GGA-PBEsol run on CaNa2OF2 (P4/mmm), ε_biaxial = +1%, strain plane (001) in the ordered-cell basis finished: lattice constant a = 4.693 Å, lattice constant c = 4.539 Å